Computed values

Crystal & Functional & Remark & Result \\
\hline
orthorhombic GeSe (100) on top of hexagonal K$_3$Sb (0001) & r2SCAN+rVV10 & - & work of separation 0.38 J/m²; shortest distance across 3.23 Å; interface dipole 1.59 eV \\
Pt (001) on a Pb-terminated tetragonal perovskite-structured PbTiO$_3$ (100) substrate & r2SCAN+rVV10 & this method failed a lab check: a work of adhesion's change between two substrates & work of separation 1.38 J/m²; work of adhesion (at most twice the metal's surface energy) 1.38 J/m²; contact angle 117 degrees \\